{"formula": "Pd2Sn", "sg": "P-62m", "case": "(10-10) surface, 12.8 Å thick film", "xc": "r²SCAN+SOC", "remark": "doubtful: it includes the strain energy of another functional's geometry", "surface formation energy [J/m^2]": 1.3}
{"formula": "WRh3", "sg": "Pmmn", "case": "(0 0 1) surface, 9.5 Å thick film", "xc": "r²SCAN+D3(BJ)+SOC", "remark": "doubtful: it includes the strain energy of another functional's geometry", "surface formation energy [J/m^2]": 3.1}
{"formula": "Ti4AuAsN2", "sg": "P-6m2", "case": "(11-20) surface, 4.6 Å thick film", "xc": "SevenNet-l3i5 (machine-learned potential)", "surface formation energy [J/m^2]": 1.5}
{"formula": "ReCr2O6", "sg": "P4_2/mnm", "case": "(1 0 0) surface, 4.5 Å thick film", "xc": "DFT-r2SCAN", "surface formation energy [J/m^2]": 1.7}
{"formula": "HfIrIn", "sg": "P-62m", "case": "(10-10) surface, 8.8 Å thick film", "xc": "HSEsol", "remark": "doubtful: it includes the strain energy of another functional's geometry", "surface formation energy [J/m^2]": 2.1}
{"formula": "Au2GaSb", "sg": "I-42d", "case": "(1 1 0) surface, 9.6 Å thick film", "xc": "DFT-r2SCAN", "remark": "doubtful: it includes the strain energy of another functional's geometry", "surface formation energy [J/m^2]": 0.5}
{"formula": "VMo3", "sg": "Immm", "case": "(0 1 0) surface, 4.4 Å thick film", "xc": "DFT-r2SCAN", "surface formation energy [J/m^2]": 3.0}
{"formula": "barium copper sulfide fluoride", "sg": "P4/nmm", "case": "(1 0 0) surface, 12.1 Å thick film", "xc": "r²SCAN+D4+SOC", "remark": "doubtful: it includes the strain energy of another functional's geometry", "surface formation energy [J/m^2]": 0.6}